First-principles data

When cubic Au1 Cu1 Mg1 Y1 (space group F-43m, #216) is calculated with LAK, the volume is 20.2 Å³ per atom.

We ran Stillinger-Weber (force field) on orthorhombic Se4 Te1 Zn5 (space group Imm2, #44) and found that its volume is 24.0 Å³ per atom.

We ran r2SCAN-L on tetragonal Hf2 In1 Mo1 (space group P4/mmm, #123) and found that its volume is 20.0 Å³ per atom.

We ran PET-MAD-S 1.6 (machine-learned potential) on tetragonal Au1 Ir2 Zn3 (space group P4/mmm, #123) and found that its volume is 14.1 Å³ per atom.